crystal	case	method	remark	minimum recoil kinetic energy needed to escape the surface [eV]	threshold recoil energy divided by the unrelaxed removal energy
dimerized Si(100) (2×1) carrying 1.7 F atoms/nm² on former Cl sites of an adlayer of one Cl per dimer atom	recoil ejection of F from the surface, primary knock-on atom F, 0.44 Å deeper than the outermost atom, 1 F–Si bond to the slab, directed along the normal toward vacuum, 1.18 nm² cell, 0 K	r2SCAN molecular dynamics	this method missed its lab check on differences between elements' cohesive energies	6.74	1.17
β-Si3N4(10-10) with 4.5 NH2 and 4.5 NH per nm²	recoil ejection of H from the surface, kick along the outward normal to the H atom, which has 1 H-N bond to the surface and is outermost, 1.32 nm² cell at 0 K	r2SCAN molecular dynamics	not checked against measurements	5.38	1.12
bare monoclinic HfO2(-111)	recoil ejection of O from the surface, kick along the outward normal to the O atom, which has 3 O-Hf bonds to the surface and lies 0.46 Å below the highest atom, 1.31 nm² cell at 0 K	r2SCAN molecular dynamics	not checked against measurements	10.4	1.07
slab of Si0.5Ge0.5(100)-(2×1) with each dimer atom capped by a single H and HF subsequently added at an areal density of 2.4 nm⁻²	recoil ejection of SiF3 from the surface, surface-normal impulse toward the vacuum on all of SiF3, linked to the slab by 1 Si–Ge bond, its Si located 1.01 Å below the uppermost atom, 1.22 nm² cell at 0 K	r2SCAN molecular dynamics	not checked against measurements; the threshold for a recoil of one of its atoms alone could be quite different	4.00	1.35